Computed values

According to DFT-PBEsol, MgO in the rock-salt structure with Ba occupying 1 of the 16 Mg sites in the cell (stress-free, space group Im-3m, pseudocubic axes a ≤ b ≤ c) (remark: the same calculation in PBEsol on the r2SCAN+rVV10 structure missed its lab check) has an optical relative permittivity parallel to a of 3.41, an optical dielectric constant along the b axis of 3.41 and an ε∞ (E ∥ c) of 3.41.

According to r2SCAN+rVV10 on r2SCAN geometries, an excess Pb atom dissolved in porous OSG (SiCOH) at two methyl groups per three Si (q = +2, EF = Eg/2 above the VBM, average of the lowest-energy sites of all cells) (remark: not checked against measurements; the glass is a bond-switching model) has a solution energy relative to bulk Pb of 3.35 eV and a formation energy with μ_Pb set to the energy of an isolated Pb atom of 0.26 eV.

According to r2SCAN+rVV10, a neutral As atom on P's site in clean mixed-dimer InP(001)-(2×4) surface (2.77 nm² supercell) (remark: this method missed its lab check) has a segregation energy from the seventh atomic layer to the top atomic layer (negative if favourable) of -0.25 eV, a segregation energy from the seventh atomic layer to the third atomic layer (negative if favourable) of -0.10 eV and a segregation energy from the seventh atomic layer to the fifth atomic layer (negative if favourable) of -0.04 eV.

At the ωB97M-V//r2SCAN+rVV10 level, the reaction N-H* + AlHMe2 → N-AlMe2* + H2 (AlHMe2 = hydridodimethylaluminium) on NH2/NH-terminated amorphous Si3N4 (4.3 NH2/nm², 4.3 NH/nm²) (surface cell area 1.16 nm²) (remark: not checked against measurements; its edge-sharing tetrahedra may be unusually reactive; one patch of a glass that a learned potential made; the slab has a lower form) shows an overall energy change of reaction from isolated reactants to isolated products of -2.03 eV.

At the r2SCAN+rVV10 level, the band of the bend of OH bonded to Si (the 3rd highest in wavenumber of 3 such; one mode per cell) at the reacting site after the step O-H* + Hf(NEtMe)4 → O-Hf(NEtMe)3* + HNEtMe on amorphous SiO2 with 4.1 OH/nm² (1.5 nm² surface cell) (remark: one small patch, and a learned potential made the glass; the product may have lower forms) shows a relative contribution of the named vibration to the band of 60 %.

According to HSE06 + Boltzmann transport with a constant mean free path, LaCu2Si2 (space group I4/mmm) (r2SCAN-optimized geometry) (remark: the same calculation in r2SCAN missed its lab check) has a 295 K ordinary Hall coeff. (low field, B along a, − for electrons, + for holes) of 4.26 ×10⁻¹⁰ m³/C, a low-field ordinary RH (295 K, H ∥ c) of 1.79 ×10⁻¹⁰ m³/C and an ordinary Hall coefficient R0 in the weak-field limit at 295 K, averaged over directions (negative for electron-like carriers) of 3.44 ×10⁻¹⁰ m³/C.

According to DFT-r2SCAN, an O atom (bonded to 3 Ga; 3.67 Å from the defect) at interstitial H (charge -1; as a hydroxyl; nearest metals Ga at 2.4 Å, Ga at 2.7 Å, Ga at 2.8 Å, Ga at 2.9 Å and Ga at 3.1 Å) in amorphous Ga2O3 (a-Ga2O3) (remark: such values missed their lab check; a learned potential made the glass; metals trap two of the electrons, and in HSE06 such forms are almost never as stable as charge +1) has a C_Q (e²qQ/h) of ¹⁷O of 5.33 MHz and an asymmetry ηQ of the quadrupole coupling tensor of 0.36.

At the r2SCAN+rVV10 level, a zero-bias junction of FE HfO2(001) (Pca2_1) with V-terminated VN(111) on both sides (8 cation planes thick, rock-salt VN strained to fit the film, abrupt single-domain model, polarization counted from cubic fluorite, at the interface that the polarization points toward) (remark: not checked against measurements) shows a 2D density of O(film)···V(electrode) close contacts of 10.2 per nm², a minimum distance between O in the film and V in the electrode of 1.95 Å, an avg. contact length, film O to electrode V of 2.09 Å, a 2D density of Hf(film)···V(electrode) close contacts of 25.5 per nm², a minimum distance between Hf in the film and V in the electrode of 2.72 Å and an avg. contact length, film Hf to electrode V of 3.14 Å.

According to rev-vdW-DF2//PBE0-D3(BJ), the gas-phase reaction Ta2Br10 → 2 TaBr5 (remark: not checked against measurements) has a ΔH_298 of dissociation of 43.1 kJ mol⁻¹.

According to r2SCAN-D4//ωB97X-D3(BJ), the bimolecular gas-phase abstraction step CH3 + TaI5 → CH3I + TaI4 (remark: the same calculation in ωB97M-V missed its lab check on activation energies; strong spin-orbit coupling is left out) has a ΔH‡ (298 K, doublet path, vs. separated reactants) of -2.2 kJ mol⁻¹.

At the DFT-r2SCAN level, an O atom (bonded to 1 In, 1 Ga and 2 Zn at 1.87 to 2.17 Å) in amorphous oxide with a metal composition of In:Ga:Zn = 3:1:2 (pristine, quenched model 3) (remark: such values missed their lab check; a learned potential made the glass) shows a C_Q (e²qQ/h) of ¹⁷O of 2.45 MHz and an asymmetry ηQ of the quadrupole coupling tensor of 0.86.

At the harmonic transition-state theory on rev-vdW-DF2 level, Ti(C6H6)2* dissociation to Ti(C6H6)* + C6H6* on Al3Ti(110)-Al (remark: this method missed its lab check on barriers; DFT didn't follow the whole path) shows a log10(kf/s⁻¹) at 200 °C of 3.1, a log10(kf/s⁻¹) at 300 °C of 4.9, a log10(kf/s⁻¹) at 400 °C of 6.2, a log₁₀(k_−1/s⁻¹), reverse step, per site with θ = 1 for each reacting adsorbate, T = 300 °C of -6.2 and a log10 of the reaction probability per incident gas molecule at 300 °C of -5.6.

According to r2SCAN+rVV10, an inhibitor layer of acetylacetone (enol) (bound by Hacac → C5H7O2* + H*) on bare C54-TiSi2(001) (1.57 nm² cell, 0.6 molecules per nm²) (remark: the slab has a lower form) has an average length of the O–Ti bonds anchoring the molecules to the surface of 1.94 Å, a Bader charge of the largest adsorbed moiety of a molecule, averaged over the molecules of -0.80 e and a change in cell dipole moment relative to the uninhibited surface, positive with the positive end outward of 0.44 e Å.

At the r2SCAN+rVV10 level, HfCp(NMe2)3 adsorbed on bare rutile TiO2(110) (coverage 0.87 per nm², reacted: split into HfC9H17N2 (on O and Ti) and C2H6N (on Ti), 1 Hf-N bond opened) (remark: not checked against measurements; depends on the slab's thickness; other products may be lower) shows a reactive adsorption energy from the gas (negative if exothermic) of -2.85 eV.

At the DFT-r2SCAN level, an O atom (bonded to 1 In, 1 Ga and 1 Zn; 2.87 Å from the defect) at an O vacancy holding one H (charge +1; as H on metal; the missing O was bonded to 1 In, 2 Ga and 1 Zn; nearest metals Zn at 2.0 Å, Ga at 2.2 Å, In at 2.3 Å, Zn at 3.3 Å and Ga at 3.4 Å) in amorphous InGaZnO4 (a-InGaZnO4) (remark: not checked against measurements; a learned potential made the glass; includes a lasting rearrangement of the glass; without the cell's charged background, about 0.2 eV higher per unit of positive charge; with the core hole its sign may differ) shows an O 1s binding energy shift in the initial-state approximation, relative to the O mean in the pristine film of -0.08 eV and a change in the atom's initial-state O 1s binding energy on introducing the defect of 0.04 eV.

At the LC-ωPBE-D3(BJ)/SMD//B3LYP-D4 with no outer waters level, the aqueous conversion of [WO2Cl(OH)3]²⁻ (distorted octahedral, singlet) to [WO3Cl(OH)]²⁻ (trigonal bipyramidal, singlet) (water in the balanced reaction taken as liquid) (remark: not checked against measurements) shows a standard Gibbs energy difference (products − reactants) at 25 °C of 8.8 kJ mol⁻¹.